| formula | symmetry | system | method | theoretical VBM–CBM gap [eV] |
|---|---|---|---|---|
| Pb3Zr2TiO9 | Amm2 | -1% biaxial strain in the (001) plane | vdW-DF-cx | 2.69 |
| InGaSe₂ | - | 2D sheet | HSE03 | 2.58 |